At the r2SCAN level, ScNi2Ga2 in I4/mmm shows an electrons per atom (filled shells, Sc 3d) of 1.7, a band centre from the Fermi level (filled shells, Sc 3d) of -2.01 eV, an electrons per atom (filled shells, Ni 3d) of 8.9, a band centre from the Fermi level (filled shells, Ni 3d) of -2.10 eV, an electrons per atom (filled shells, Ga 4s) of 1.2 and a band centre from the Fermi level (filled shells, Ga 4s) of -7.03 eV.